Calculated properties

| compound | case | functional | remark | slab HOMO energy vs. vacuum before reaction [eV] | slab LUMO energy relative to vacuum before the reaction step [eV] | out-of-plane dipole moment change per cell from the starting surface to the transition state (outward positive) [e Å] |
|---|---|---|---|---|---|---|
| amorphous SiO2 with 4.1 OH per nm² | reaction O-H* + O-Mg(OH)* → (O)2Mg* + H2O (condensation; following O-H* + MgCp2 → O-Mg(C5H5)* + CpH and then O-Mg(C5H5)* + H2O → O-Mg(OH)* + CpH; the grafted Mg is bonded to one O and two OH of the surface), 1.45 nm² cell | r2SCAN+rVV10 | one patch of a glass that a learned potential made; the starting surface has a lower form | -7.21 | -1.71 | 0.16 |